Simulation summary

According to BEEF-vdW, Ta<sub>2</sub>Ge<sub>3</sub> (C2/m, #12) (remark: doubtful: it includes the strain energy of another functional's geometry) has a formation energy of 0.0 eV per atom.
According to MACE-MPA-0 (machine-learned potential), Nb<sub>7</sub>C<sub>2</sub>N<sub>5</sub> (Immm, #71) (Immm site ordering, fraction of unlike pairs = 48%) has a formation energy of -0.8 eV per atom.
At the DFT-r2SCAN level, Ga<sub>2</sub>HfFeMn (I-4m2, #119) shows a formation energy of -0.2 eV per atom.
According to DFT-r2SCAN, ZnV<sub>5</sub>C<sub>2</sub> (Immm, #71) has a formation energy of -0.4 eV per atom.
At the GAM level, Cd<sub>6</sub>PbS<sub>7</sub> (R3m, #160) (remark: doubtful: it includes the strain energy of another functional's geometry) shows a formation energy of -0.5 eV per atom.
According to PET-OMat-S (machine-learned potential), Ru<sub>2</sub>CeAs<sub>2</sub> (I4/mmm, #139) has a formation energy of -0.7 eV per atom.
According to DFT-r2SCAN, Nb<sub>2</sub>ZrSi<sub>3</sub>Ge<sub>3</sub> (C2, #5) has a formation energy of -0.4 eV per atom.
According to DFT-r2SCAN, Li<sub>3</sub>Ni<sub>2</sub>Au<sub>4</sub> (C2/m, #12) (remark: doubtful: it includes the strain energy of another functional's geometry) has a formation energy of -0.2 eV per atom.
At the SCAN level, Cs<sub>2</sub>Sb<sub>2</sub>TeSe<sub>3</sub> (P1, #1) (remark: doubtful: it includes the strain energy of another functional's geometry) shows a formation energy of -0.7 eV per atom.
According to vdW-DF3-opt1, HgAg<sub>2</sub>SiSe<sub>3</sub>Te (Cm, #8) (remark: doubtful: it includes the strain energy of another functional's geometry) has a formation energy of -0.2 eV per atom.
At the DFT-r2SCAN level, PbAl<sub>2</sub>SrO<sub>6</sub> (R32, #155) shows a formation energy of -2.6 eV per atom.
According to DFT-PBEsol, AlIn<sub>2</sub>N<sub>2</sub>Sb (P-3m1, #164) has a formation energy of -0.2 eV per atom.
According to r²SCAN+D3(BJ), C6H6Ga2F2O4 (P-1) has a formation energy of -0.8 eV per atom.
At the DFT-r2SCAN level, LaIn<sub>3</sub>As<sub>2</sub> (P-3m1, #164) shows a formation energy of -0.4 eV per atom.
According to MACE-MPA-0+D3(BJ) (machine-learned potential), POCl<sub>3</sub> (Pmn2<sub>1</sub>, #31) (remark: doubtful: it relaxed to a cell whose proportions differ from the given one's by over 8%) has a formation energy of -1.3 eV per atom. Experimentally, POCl3 (phase not stated) has a formation enthalpy of -628.9 kJ/mol, or -1.3035 eV/atom (298 K).
According to DFT-HSE06, Mg4CuGa (I422) (remark: doubtful: it includes the strain energy of another functional's geometry) has a formation energy of -0.1 eV per atom.
According to SevenNet-l3i5 (machine-learned potential), barium zinc oxide (P4/nmm, #129) has a formation energy of -2.0 eV per atom.
According to optB88-vdW, NiLa<sub>2</sub>Sb (Pnma, #62) (remark: doubtful: it includes the strain energy of another functional's geometry) has a formation energy of -0.8 eV per atom.
At the DFT-r2SCAN level, ZnCoNb<sub>2</sub> (P4/mmm, #123) shows a formation energy of 0.0 eV per atom.
At the LAK level, TiSrBaSe<sub>4</sub> (P2<sub>1</sub>/m, #11) (remark: doubtful: it includes the strain energy of another functional's geometry) shows a formation energy of -1.9 eV per atom.
According to DFT-HSE06, Cu<sub>4</sub>Y<sub>2</sub>Sb<sub>5</sub> (I4/mmm, #139) has a formation energy of -0.5 eV per atom.
According to DFT (LDA), Ga<sub>2</sub>Ag<sub>2</sub>STe<sub>3</sub> (Pm, #6) (P1 site ordering, fraction of unlike pairs = 50%) (remark: doubtful: it includes the strain energy of another functional's geometry) has a formation energy of -0.1 eV per atom.
At the DFT-r2SCAN level, CuCaSrN (Cmcm, #63) shows a formation energy of -0.5 eV per atom.
At the rSCAN level, Al<sub>4</sub>PAs<sub>3</sub> (Amm2, #38) shows a formation energy of -0.7 eV per atom.
According to DFT-r2SCAN, IrSr<sub>3</sub> (P6<sub>3</sub>22, #182) has a formation energy of -0.2 eV per atom.
At the DFT-HSE06 level, Al<sub>5</sub>CoTi<sub>2</sub> (C2/m, #12) shows a formation energy of -0.2 eV per atom.
At the SCAN+rVV10 level, Re<sub>3</sub>VTe<sub>8</sub> (R-3m, #166) (remark: doubtful: it includes the strain energy of another functional's geometry) shows a formation energy of 0.1 eV per atom.
At the DFT-HSE06 level, Na3ClBr2 (P-3m1) shows a formation energy of -1.8 eV per atom.
At the MACE-MPA-0 (machine-learned potential) level, B20 cobalt monosilicide shows a formation energy of -0.6 eV per atom. Experimentally, it has a formation enthalpy of -100.5 kJ/mol (cubic).
At the DFT-PBEsol level, PdAg<sub>2</sub>Se<sub>2</sub> (Cmc2<sub>1</sub>, #36) shows a formation energy of -0.1 eV per atom.
At the r²SCAN+rVV10 level, GeBi<sub>4</sub>STe<sub>6</sub> (P-3m1, #164) shows a formation energy of -0.3 eV per atom.
According to DFT (LDA), FePS<sub>4</sub> (C2/m, #12) (remark: doubtful: it includes the strain energy of another functional's geometry) has a formation energy of -0.6 eV per atom.